crystal  space group  theory  calculated band-gap energy [eV]
NbPtS2Se2  Cm  HSE06+D3(BJ)  0.0